Simulation summary

TPSSh gives Ba2LaRuO6 [P-1] (-0.5% biaxial strain in the (100) plane) (remark: not the ground state) a calculated energy gap of 1.46 eV. vdW-DF3-opt2 predicts that TiRh5 [Cmmm] has a calculated energy gap of 0.00 eV. rSCAN gives CdZn3STe3 [Amm2] a calculated energy gap of 1.18 eV. GLLB-SC predicts that In2O3 [Pbcn] (+1.5% biaxial strain in the (010) plane) has a calculated energy gap of 2.61 eV. In the lab, unstrained In2O3 (cubic, Ia-3) shows a band gap of 2.6 eV (indirect, forbidden). HSE06 predicts that Rb$_{2}$TlInO$_{4}$ [P2/m] has a calculated energy gap of 2.48 eV. PBEsol predicts that La6MoO12 [R-3] (+1.5% biaxial strain in the (10-10) plane) has a calculated energy gap of 2.48 eV. HSE06 gives Lu$_{2}$Ru$_{3}$Pt [R$\bar{3}$m] a calculated energy gap of 0.00 eV. HSE06 predicts that Rb$_{2}$AlH$_{5}$ [P4/mmm] (constrained to the Cs$_{2}$AlH$_{5}$ lattice) has a calculated energy gap of 3.02 eV. HSE12s gives Li$_{4}$AgCl$_{5}$ [R3m] a calculated energy gap of 4.40 eV. HSE06 gives ZnSiN$_{2}$ [I$\bar{4}$2d] (1.5 GPa) a calculated energy gap of 4.60 eV. PBEsol gives CuPtF$_{6}$ [R$\bar{3}$] a calculated energy gap of 0.00 eV. HSE06 predicts that In3Al3Sb2As4 [P3m1] (at 3 GPa) has a calculated energy gap of 1.09 eV. HSE12s predicts that AgCoP [F$\bar{4}$3m] (constrained to the RhCoP lattice) has a calculated energy gap of 0.00 eV. HSE06 gives Hg7S5Te2 [R3m] (on the lattice of Cd7S5Te2) a calculated energy gap of 0.00 eV. evGW0@r2SCAN predicts that CdMgSSe [P-4m2] has a calculated energy gap of 3.29 eV. HSE06 gives CdAg$_{6}$Al [P4/mmm] a calculated energy gap of 0.00 eV.